- β1-Cu3Al (space group Fm-3m), dilute Ir solute: r2SCAN (remark: it replaces Cu) solution energy at the solubility limit 0.84 eV, ΔV 3.2 Å³ per solute atom
- monoclinic C₁₀H₁₄Cu₂I₂N₄Se₂ (space group P2₁/c), H-site vacancy (V_{H}), position 4e, fractional coordinates 0.42, 0.17, 0.08, with the crystal's decomposition phases as atomic reservoirs: r2SCAN+rVV10 with HSE06 band edges (remark: further charges may be stable) formation energy (E_F = E_g/2) 1.50 eV
- rhombohedral Ca₃CoIrO₆ (space group R-3c): r2SCAN net magnetic moment μ 0.00 μB per atom
- ThCr2Si2-type PuCo₂Si₂(001), Si-terminated, with 2 Co beneath: r2SCAN workfunction 4.63 eV
- MoFe2P12 (space group Pbcn), interstitial H: HSE06 (1+/0) charge transition level above the VBM 0.62 eV, (1+/0) charge transition level below the CBM 0.01 eV
- MgSnSb2 (space group I-42d), self-trapped hole: r2SCAN+rVV10 (remark: no self-trapped carrier was found) E_ST 0.00 eV
- α-SrMnO₃(10-10) (space group P6₃/mmc), terminated by a half-occupied layer of Sr₂O₂, with 2 O beneath: r2SCAN+U magnetic moment within the atomic spheres of the uppermost Mn atoms 2.42 μB
- C14 YOs₂(10-11) (space group P6₃/mmc), YOs-terminated, with Y beneath: r2SCAN workfunction 2.95 eV